Simulation summary

When gaseous Ru(CO)3(N2) (name: tricarbonyl(dinitrogen)ruthenium) is calculated with ωB97M-V//ωB97X-D3(BJ), the RMS orbital radius of the additional electron in the relaxed negative ion is 2.2 angstrom. When B2 LuIr (Pm3̄m) (r2SCAN-optimized geometry) is calculated with PBEsol + Boltzmann transport with a constant relaxation time (remark: the same calculation in r2SCAN missed its lab check on Hall coefficients for a constant mean free path; the mean Hall coefficient's sign depends on the scattering that is assumed), the ordinary Hall coefficient for ωcτ ≪ 1 at 295 K (RH < 0 for electrons) is 4.78 ×10⁻¹⁰ m³/C. We ran rev-vdW-DF2 on r²SCAN+rVV10 geometries on the reaction Si-O + H2 → Si-H + H-O of one molecule with one Si-O bond in hydrogen-free a-SiOC containing 9 at.% carbon (Si₄₂C₁₀O₆₄ cell) (attack on Si bonded to 3 O and 1 C, cleaving one 1.7 Å bond to O that bridges 2 Si at 125°, site chosen for low TS energy) (remark: the same calculation in r2SCAN+rVV10 missed its lab check on reaction energies; the glass is a bond-switching model) and found that its overall reaction energy from the free gas molecule and guest-free glass to the product (negative if downhill) is -0.09 eV. We ran scalar-relativistic r²SCAN on the isolated neutral Na–Mo diatomic system (head-on impact, CM-frame energies, lowest electronic state obtained) (remark: not checked against measurements) and found that its closest-approach distance at 1 eV is 2.162 angstrom, its closest-approach distance at 3 eV is 1.901 angstrom, its closest-approach distance at 10 eV is 1.567 angstrom, its closest-approach distance at 30 eV is 1.267 angstrom, its closest-approach distance at 100 eV is 0.958 angstrom and its closest-approach distance at 300 eV is 0.700 angstrom. We ran rev-vdW-DF2 on CF2C(O)O adsorbed on Ru(0001) (remark: this method missed its lab check) and found that its ΔE_form (ref. H₂O(g), CH₄(g), HF(g), H₂(g)) is 3.31 eV. When the aqueous cleavage of the Sn-O bond of Sn(OH)3-OSn(OH)2CH3 (a cluster model of a tin-oxo resist) by HF2⁻ (extra explicit waters: 3, etchant: 1 M, path: new group binds to the metal first) is calculated with ωB97M-V/SMD//B3LYP-D4 (remark: this method missed its lab check; includes the metal's uptake of water; the metal may hold too few waters; forms with a further bridge, which can be much lower, were left out), the complexation free energy at 25 °C (reactant complex minus separated reactants) is -17.4 kJ/mol, the ΔG_TS1 referenced to the separate reactants (Sn–F bond making and H transfer, T = 25 °C) is -4.8 kJ/mol, the intermediate free energy referenced to the free reactants (bond not yet broken, entering group other than water bonded to the metal, 25 °C) is -66.1 kJ/mol, the Gibbs energy at 25 °C of the second transition state, where the tin–oxygen bond breaks, referenced to infinitely separated reactants is -29.8 kJ/mol and the ΔGPC relative to isolated reactants (T = 25 °C) is -84.1 kJ/mol. We ran r²SCAN-D4//ωB97X-D3(BJ) on the gas-phase ion-pair formation e⁻ + BMe3(AsH3) → BMe2(AsH3)⁺ + CH3⁻ + e⁻ (remark: not checked against measurements) and found that its 0 K thermochemical threshold energy is 9.24 eV. We ran r²SCAN+rVV10 on one H2O molecule in SiOₓ glass (x = 1.5, simulated as Si₄₄O₆₆) (site of lowest insertion energy in one supercell, nearest atom of the unperturbed glass 2.69 Å from its center, tightest contact H–O 1.88 Å, thermal motion neglected) (remark: the glass is a bond-switching model) and found that its highest harmonic frequency of the guest (host atoms fixed) is 3810 cm^-1, its harmonic vibrational frequency of the guest's 2nd highest mode with the glass atoms frozen is 3630 cm^-1, its 3rd highest harmonic eigenfrequency of the guest with the glass immobilised is 1550 cm^-1, its 4th highest harmonic vibrational wavenumber of the guest in the rigid glass is 580 cm^-1, its 5th highest harmonic vibrational wavenumber of the guest in the rigid glass is 390 cm^-1 and its 6th highest harmonic vibrational wavenumber of the guest in the rigid glass is 350 cm^-1.